First-principles data

PrAlH₆(112̄0) surface (R3̄m), 15.7 Å film / HSE06 / ionization energy: 6.15 eV
Tl2Pb2Se3 (C2/m), (110) surface, 12.4 Å film / HISS / ionization energy: 5.00 eV
YCr₂O₆(101̄1) surface (P3̄1m), 12.7 Å film / HSE06 / ionization energy: 6.48 eV
HfSnS₃Se(110) surface (Imm2), 5.2 Å film / HSE06 / ionization energy: 6.46 eV
CdHg₂Zn₂S₅(112̄0) surface (R3m), 6.0 Å film / r2SCAN / ionization energy: 6.13 eV
RbAuC2 (P4/mmm), (110) surface, 12.6 Å film / SCAN / ionization energy: 4.95 eV
SrCaTe4 (P4/nbm), (100) surface, 10.3 Å film / r2SCAN / ionization energy: 5.07 eV
ThTlTe₂Br(010) surface (P2₁/m), 8.9 Å film / r2SCAN / ionization energy: 5.51 eV
InNbO₃ (R3̄), free-standing 2D crystal, 1 layer / mBEEF / ionization energy: 6.04 eV
Sr₂BiI, (112̄0) slab, about 10 Å thick (on the ordered crystal's own axes), with Sb for the outermost Bi / PBEsol / ionization energy: 3.69 eV
RuAgO₄(010) surface (P1̄), 4.8 Å film / HSE12s / ionization energy: 6.29 eV
Al₄PAsSb₂(112̄0) surface (P3m1), 6.2 Å film / PBEsol / ionization energy: 5.13 eV